{"compound": "Ga3AlN2P2", "space_group": "Amm2", "method": "HSE06", "calculated largest spacing between adjacent energy levels near the Fermi level [eV]": 0.385, "calculated highest occupied to lowest unoccupied eigenvalue gap [eV]": 0.385}
{"compound": "GeSb2Te4", "space_group": "R3m", "method": "SOGGA11", "calculated largest spacing between adjacent energy levels near the Fermi level [eV]": 0.227, "calculated highest occupied to lowest unoccupied eigenvalue gap [eV]": 0.227}
{"compound": "Ge2Si", "space_group": "C2221", "method": "GFN1-xTB (tight binding)", "calculated largest spacing between adjacent energy levels near the Fermi level [eV]": 0.811, "calculated highest occupied to lowest unoccupied eigenvalue gap [eV]": 0.811}
{"compound": "BaMnS2O8", "space_group": "R-3", "method": "r2SCAN", "calculated largest spacing between adjacent energy levels near the Fermi level [eV]": 4.114, "calculated highest occupied to lowest unoccupied eigenvalue gap [eV]": 4.114}